kinetic Monte Carlo on r²SCAN (VASP) run on oxygen adsorbed on Ni(111) after dosing 30 L O2 at 200 K finished: O adatom coverage = 0.44 ML
kinetic Monte Carlo on BEEF-vdW (VASP) run on monolayer Pt/Ir(111) surface with oxygen adsorbed from 1000 L of O2 at 450 K finished: O adatom coverage = 0.00 ML
kinetic Monte Carlo on the mean of r²SCAN and BEEF-vdW run on monolayer Rh/Ir(111) surface with oxygen adsorbed from 100 L of O2 at 600 K finished: O adatom coverage = 0.52 ML
kinetic Monte Carlo on the mean of r²SCAN and BEEF-vdW run on oxygen adsorbed on Co(0001) after dosing 100 L O2 at 250 K (remark: a bulk oxide is more stable) finished: O adatom coverage = 0.34 ML
kinetic Monte Carlo on the mean of r²SCAN and BEEF-vdW run on oxygen on Ti(0001), after 37 L of O2 at 400 K (remark: a bulk oxide is more stable) finished: O adatom coverage = 0.88 ML
kinetic Monte Carlo on BEEF-vdW (VASP, runs: 64) run on monolayer Mo/W(110) surface with oxygen adsorbed from 1.38 L of O2 at 300 K finished: O adatom coverage = 0.35 ML
kinetic Monte Carlo on BEEF-vdW (VASP) run on monolayer Pd/Ru(0001) surface with oxygen adsorbed from 30 L of O2 at 400 K finished: O adatom coverage = 0.00 ML